Compound & Symmetry & System & Functional & Result \\
\hline
Cu$_2$PdCo$_4$Ni & P4/mmm & - & HSE06 & magnetic moment 1.11 μB per atom \\
La$_4$Cu$_4$O$_4$SSe$_3$ & P4mm & neutral native sulfur interstitial (S$_\text{i}$), vs. pure elements, 32 atoms/cell & PET-MAD-S 1.6 (machine-learned potential) & formation energy 1.54 eV \\
TiSnSe$_2$Te$_2$ & P2/m & atomically thin sheet, 1L & HSE03+SOC & theoretical band gap 0.00 eV \\
ZrNi$_4$Ag & F-43m & gold substituting for silver (AuAg), on 1 of 4 sublattice sites & PBEsol & substitution energy -0.62 eV \\
GeCu$_2$O$_4$ & C2/c & tin substituting for germanium (SnGe), on 1 of 4 sublattice sites & r2SCAN+rVV10 & net spin moment of the cell 0.000 μB; largest spin moment on one atom 0.690 μB \\
PbSn2S3 & P-3m1 & (11-20) surface, 6.1 Å film & HSE06 & theoretical band gap 0.00 eV \\
CsNa$_2$F$_3$ & Immm & (010) surface plane, slab thickness = 4.6 Å & SOGGA & ionization energy 6.24 eV \\
NbRhAs & Pnma & - & RPA@r2SCAN & formation energy -0.68 eV per atom \\